Q: What does DFT-r2SCAN give for IrMo3Nb4 in Pmmm, No. 47?
A: The computed band-gap energy is 0.00 eV.

Task: estimate the DFT-r2SCAN result for Y2PdPt in P21/m.
Answer: minimum yttrium–platinum bond distance d_min 2.86 Å, nearest-neighbour Pd–Pd distance 2.87 Å and minimum yttrium–palladium bond distance d_min 2.92 Å

Task: estimate the DFT-r2SCAN result for klockmannite CuSe in P63/mmc.
Answer: abs. cross section per particle volume (small sphere in water, 400–700 nm) 17 μm²/μm³ and abs. cross section per particle volume (small sphere in water, 700–1350 nm) 18 μm²/μm³

Task: estimate the DFT-r2SCAN result for TiCuZn2 in F-43m.
Answer: unscreened free-electron (Drude) plasma energy 4.67 eV, lowest plasmon energy 14.47 eV, solar absorptivity of the opaque material 50 %, light transmittance τ_v of a 10 nm layer 35 % and ⟨ε_2^inter⟩ (800–2500 nm) 18

Task: estimate the r²SCAN shifted to the HSE06 gap result for AuNa2RbO2 in Pnnm, No. 58.
Answer: refractive index along the a axis at 589 nm 1.94, index of refraction for b-polarized light (589 nm) 2.00 and refractive index at 589 nm for light polarized along c 1.87

Q: What does r²SCAN+rVV10 give for AlAuSe2 in P21/m, No. 11?
A: The Fermi-level density of states is 0.062 per eV per atom.

Task: estimate the r²SCAN+U result for BiNi2SbO6 in R3.
Answer: E_hull 63 meV/atom, mass density 7.58 g cm⁻³ and formation energy E_f calculated with spin–orbit coupling (SOC) -1.344 eV/atom

Task: estimate the r²SCAN+U result for NbFeSr2O6 in Fm-3m, No. 225.
Answer: electron effective mass for density of states calculations 4.6 m0, effective conduction band density of states (300 K) 2.4e+20 cm^-3, ΔE to next CB (same spin) 0.00 eV, hole eff. mass 1.3 m0, density-of-states mass m_d* for holes 4.2 m0 and N_v at 300 K 2.1e+20 cm^-3

Q: What does DFT-r2SCAN give for Ga4Pt7La3 in C2/m, No. 12?
A: The Fermi-level density of states is 0.38 per eV per atom.

Task: estimate the DFT-r2SCAN result for Mg2Cu2Ga3 in C2/m.
Answer: unscreened free-electron (Drude) plasma energy 6.85 eV, minimum unscreened ħω_p over polarizations 6.54 eV, lowest plasmon energy 13.99 eV, LSPR quality factor −ε′/ε″ (λ = 633 nm) 0.48, solar absorptivity of the opaque material 28 % and light transmittance τ_v of a 10 nm layer 16 %

Task: estimate the DFT-r2SCAN result for Ga2InY in P4/mmm, No. 123.
Answer: average net Bader charge per Y atom 1.48 e, average net Bader charge per In atom -0.30 e and average net Bader charge per Ga atom -0.59 e

Task: estimate the DFT-r2SCAN result for LaRh2SnP in P4/nmm.
Answer: EFG tensor eigenvalue V_zz for P -3.13 ×10²¹ V/m² and (V_xx − V_yy)/V_zz at the P site 0.00

Q: What does DFT-r2SCAN give for Au2CuGa in Amm2?
A: The absorptive part of the interband relative permittivity at 0.5 eV is 50, the absorptive part of the interband relative permittivity at 0.75 eV is 38, the absorptive part of the interband relative permittivity at 1 eV is 25, the absorptive part of the interband relative permittivity at 1.25 eV is 25, the absorptive part of the interband relative permittivity at 1.5 eV is 30 and the absorptive part of the interband relative permittivity at 2 eV is 16.

Task: estimate the DFT-r2SCAN result for Mo2V4Ge3C3 in C2/c, No. 15.
Answer: electron occupation of the 3d subshell per vanadium atom 3.9, normalized first moment of the occupied V 3d projected density of states about E_F -2.81 eV, electron occupation of the 4d subshell per molybdenum atom 5.2, normalized first moment of the occupied Mo 4d projected density of states about E_F -3.68 eV, electron occupation of the 4s subshell per germanium atom 1.4 and normalized first moment of the occupied Ge 4s projected density of states about E_F -9.23 eV

Task: estimate the DFT-r2SCAN result for Fe3MnSi8 in P4/mmm, No. 123.
Answer: magnetic moment at the Mn site 0.72 μB

Task: estimate the DFT-r2SCAN result for SnPt2La in P63/mmc, No. 194.
Answer: Fermi-level density of states 0.50 per eV per atom